Q: What does rev-vdW-DF2 give for AlH2(N(CH3)2) adsorbed on Mo(110)?
A: The shortest bond from adsorbate Al to surface Mo is 2.57 Å, the shortest bond from adsorbate N to surface Mo is 2.39 Å, the shortest bond from adsorbate H to surface Mo is 1.85 Å, the Al-N bond length within the adsorbate is 1.90 Å, the C-N bond length within the adsorbate is 1.47 Å and the Al-H bond length within the adsorbate is 1.79 Å.